Calculated properties

PET-MAD-S 1.6 (machine-learned potential) gives AgCuTl2S4 (space group I-42m) (+1.2% biaxial strain in the (001) plane) a min. optical phonon freq. at Γ (imag. as negative) of 46.30 cm⁻¹.
GGA-PBEsol predicts that In4B2As3Sb3 (space group P3m1) has a min. optical phonon freq. at Γ (imag. as negative) of 20.82 cm⁻¹.
GGA-PBEsol predicts that Hf2ZrTiN4 (space group P4mm) has a min. optical phonon freq. at Γ (imag. as negative) of 115.1 cm⁻¹.
CHGNet 0.3.0 (machine-learned potential) gives MAX-phase Ti2AlN (+1% (0001) biaxial strain, out-of-plane dimension fixed) a min. optical phonon freq. at Γ (imag. as negative) of 45.78 cm⁻¹.
GGA-PBEsol predicts that AgLa2C3O9F (space group P-6m2) has a min. optical phonon freq. at Γ (imag. as negative) of 64.65 cm⁻¹, an average high-frequency dielectric constant of 3.559, a static refractive index n(0) averaged over directions of 1.887 and an extraordinary minus ordinary refractive index of -0.213.
r²SCAN predicts that L12 CrPd3 (space group Pm-3m) (remark: not the ground state) has a min. optical phonon freq. at Γ (imag. as negative) of 140.0 cm⁻¹.
HSE predicts that SnSi3 (space group Cm) (ε_biax = -1.5% in the (001) plane) has a min. optical phonon freq. at Γ (imag. as negative) of 58.30 cm⁻¹.
r²SCAN gives Ga2BP3 (space group Cmc2_1) (-1.5% uniaxial strain parallel to [010]) a min. optical phonon freq. at Γ (imag. as negative) of 104.0 cm⁻¹, an average high-frequency dielectric constant of 9.732 and a static refractive index n(0) averaged over directions of 3.119.
GGA-PBEsol gives K3ScCl6 (space group R-3) (+0.8% uniaxial strain parallel to [0001]) a min. optical phonon freq. at Γ (imag. as negative) of 56.50 cm⁻¹.
PET-OMat-S (machine-learned potential) gives LaAu2Cu2 (space group I4/mmm) a min. optical phonon freq. at Γ (imag. as negative) of 41.82 cm⁻¹.
GGA-PBEsol predicts that Fe3Ir4Ga (space group P4/mmm) has a min. optical phonon freq. at Γ (imag. as negative) of 75.58 cm⁻¹.
GGA-PBEsol predicts that Sr2Ag (space group Pnnm) (at 4 GPa) has a min. optical phonon freq. at Γ (imag. as negative) of 24.02 cm⁻¹.
HSE gives Ti2MoGe2 (space group C2/m) a min. optical phonon freq. at Γ (imag. as negative) of 69.02 cm⁻¹.
GGA-PBEsol gives CsNaCdTe2 (space group I-4m2) a min. optical phonon freq. at Γ (imag. as negative) of 45.29 cm⁻¹.
r²SCAN gives Sr2Sc2Si2PN5 (space group P1) a min. optical phonon freq. at Γ (imag. as negative) of 90.24 cm⁻¹, an average high-frequency dielectric constant of 6.119 and a static refractive index n(0) averaged over directions of 2.474.
GGA-PBEsol predicts that BaMg2SeS2 (space group Immm) has a min. optical phonon freq. at Γ (imag. as negative) of 48.88 cm⁻¹, an average high-frequency dielectric constant of 5.541 and a static refractive index n(0) averaged over directions of 2.354.
r²SCAN predicts that SnSTe (space group F-43m) has a min. optical phonon freq. at Γ (imag. as negative) of 41.67 cm⁻¹.
GGA-PBEsol predicts that NiMgZn5 (space group P4/mmm) has a min. optical phonon freq. at Γ (imag. as negative) of 75.80 cm⁻¹.
GGA-PBEsol predicts that Sr3CaO4 (space group Pm-3m) (-1% uniaxial strain parallel to [001]) has a min. optical phonon freq. at Γ (imag. as negative) of 52.60 cm⁻¹.
PET-MAD-S 1.6 (machine-learned potential) predicts that LaPtSn (space group P-6m2) (-1.2% biaxial strain in the (11-20) plane) has a min. optical phonon freq. at Γ (imag. as negative) of 55.62 cm⁻¹.
PET-OMat-S (machine-learned potential) predicts that MoAu2Cu (space group P4/mmm) has a min. optical phonon freq. at Γ (imag. as negative) of 72.96 cm⁻¹.
GGA-PBEsol gives AlVO4 (space group F-43m) (ε_biax = +1% in the (001) plane) a min. optical phonon freq. at Γ (imag. as negative) of 34.23 cm⁻¹.
r2SCAN+D3(BJ) gives Sr2TlIO6 (space group R3) a min. optical phonon freq. at Γ (imag. as negative) of 63.28 cm⁻¹, an average high-frequency dielectric constant of 3.838, a static refractive index n(0) averaged over directions of 1.959 and an extraordinary minus ordinary refractive index of -0.029.
PET-OMAD-S (machine-learned potential) predicts that ScVO4 (space group P2/c) has a min. optical phonon freq. at Γ (imag. as negative) of 97.19 cm⁻¹.